At the r2SCAN meta-GGA level, Zn8AgSe9 (zinc silver selenide) (space group Cm, no. 8) (middle one of the dopant pairs) shows a shortest distance between the two Ag atoms of 5.666 Å.